First-principles data

* alpha-quartz SiO$_2$, C$_{\mathrm{O}}$-K$_{\mathrm{i}}$ associate: PBE0 (remark: C_O–K_i(+2) may not be converged) E$_{bind}$ for (C$_{\mathrm{O}}$-K$_{\mathrm{i}}$)$^{2+}$ from C$_{\mathrm{O}}^{1+}$ + K$_{\mathrm{i}}^{1+}$ (isolated defects minus complex) 0.20 eV
* θ-Al2O3 (C2/m), Mg on Al's site next to a vacancy of Al: PBE0 (remark: the host may rearrange around Mg_Al–v_Al(+1); Mg_Al–v_Al can rearrange into a lower defect; the host may rearrange around v_Al(+1)) E$_{bind}$ for (Mg$_{\mathrm{Al}}$-V$_{\mathrm{Al}}$)$^{1+}$ from Mg$_{\mathrm{Al}}^{0}$ + V$_{\mathrm{Al}}^{1+}$ (isolated defects minus complex) 0.61 eV
* C-type Y$_2$O$_3$, Ca$_{\mathrm{Y}}$-V$_{\mathrm{O}}$ associate: HSE06 hybrid DFT (remark: the host may rearrange around Ca_Y(+1)) E$_{bind}$ for Fermi level at the host's own trapped hole's level (isolated defects minus complex) 0.23 eV
* baddeleyite-type HfO$_2$, W$_{\mathrm{Hf}}$-H$_{\mathrm{i}}$ associate: PBE0 (remark: some electrons of W_Hf–H_i(-2) may be the host's own) E$_{bind}$ for (W$_{\mathrm{Hf}}$-H$_{\mathrm{i}}$)$^{2-}$ from W$_{\mathrm{Hf}}^{1-}$ + H$_{\mathrm{i}}^{1-}$ (isolated defects minus complex) -0.02 eV
* Si, Au$_{\mathrm{Si}}$-F$_{\mathrm{i}}$ associate: r2SCAN meta-GGA E$_{bind}$ for (Au$_{\mathrm{Si}}$-F$_{\mathrm{i}}$)$^{2+}$ from Au$_{\mathrm{Si}}^{1+}$ + F$_{\mathrm{i}}^{1+}$ (isolated defects minus complex) 0.43 eV, E$_{bind}$ for (Au$_{\mathrm{Si}}$-F$_{\mathrm{i}}$)$^{1+}$ from Au$_{\mathrm{Si}}^{0}$ + F$_{\mathrm{i}}^{1+}$ (isolated defects minus complex) 0.54 eV, E$_{bind}$ for (Au$_{\mathrm{Si}}$-F$_{\mathrm{i}}$)$^{0}$ from Au$_{\mathrm{Si}}^{1-}$ + F$_{\mathrm{i}}^{1+}$ (isolated defects minus complex) 0.85 eV, E$_{bind}$ for (Au$_{\mathrm{Si}}$-F$_{\mathrm{i}}$)$^{1-}$ from Au$_{\mathrm{Si}}^{0}$ + F$_{\mathrm{i}}^{1-}$ (isolated defects minus complex) 0.76 eV
* Ga1 Sb1, Be$_{\mathrm{Ga}}$-V$_{\mathrm{Sb}}$ associate: HSE06 hybrid DFT (remark: v_Sb can rearrange into a lower defect) E$_{bind}$ for Fermi energy at the valence band edge (isolated defects minus complex) 0.62 eV, E$_{bind}$ for Fermi energy at mid-gap (isolated defects minus complex) 0.40 eV, E$_{bind}$ for neutral defects (isolated defects minus complex) 0.91 eV
* O1 Zn1, Li$_{\mathrm{Zn}}$-Li$_{\mathrm{i}}$ associate: r2SCAN meta-GGA (remark: Li_Zn probably holds its hole too weakly here) E$_{bind}$ for (Li$_{\mathrm{Zn}}$-Li$_{\mathrm{i}}$)$^{0}$ from Li$_{\mathrm{Zn}}^{1-}$ + Li$_{\mathrm{i}}^{1+}$ (isolated defects minus complex) 0.82 eV
* monoclinic ZrO$_2$ (P2$_1$/c), F$_{\mathrm{i}}$-H$_{\mathrm{i}}$ associate: HSE06 hybrid DFT (remark: F_i–H_i can rearrange into a lower defect; F_i can rearrange into a lower defect) E$_{bind}$ for Fermi energy at mid-gap (isolated defects minus complex) 0.65 eV, E$_{bind}$ for Fermi energy at the conduction band edge (isolated defects minus complex) -0.07 eV